Calculated properties

With DFT (LDA), we obtain for an antiparallel bilayer of GaSe-type AlSe on GaSe sliding from AbbA BaaB to AbbA CbbC stacking (sites labeled bottom to top, uppercase for anions and lowercase for cations, strained to the same lattice parameter) (remark: not checked against measurements) a peak interlayer shear stress (out of AbbA BaaB stacking) of 258 MPa.
With optB86b-vdW, we obtain for a bilayer of α-In2Se3-type Ga2S3 (fourfold side up) on α-In2Se3-type Ga2S3 (fourfold side down) sliding from AbBcA BcAaB to AbBcA CaBbC stacking (stacking order: bottom → top, anions: uppercase) (remark: not checked against measurements) a peak interlayer shear stress (out of AbBcA BcAaB stacking) of 391 MPa.
Calculations on a bilayer of BiTeBr (Te-Bi-Br from the bottom) sliding from AbC AcB to AbC BaC stacking (stacking order: bottom → top, anions: uppercase) with DFT (LDA) (remark: not checked against measurements) yield an ideal interlayer shear strength for sliding from AbC BaC stacking of 361 MPa.
Calculations on a bilayer of SnSSe (S-Sn-Se from the bottom) on GaSe sliding from AbbA BcA to AbbA CaB stacking (sites labeled bottom to top, uppercase for anions and lowercase for cations, strained to the same lattice parameter) with DFT (LDA) (remark: not checked against measurements) yield a peak interlayer shear stress (out of AbbA BcA stacking) of 437 MPa.
Calculations on a bilayer of GaSe-type Ga2SSe (Se-Ga-Ga-S from the bottom) on GaSe sliding from AbbA BccB to AbbA CaaC stacking (sites lettered from the bottom, anions in capitals, strained to a common lattice) with DFT (LDA) (remark: not checked against measurements) yield a peak interlayer shear stress (out of AbbA CaaC stacking) of 286 MPa.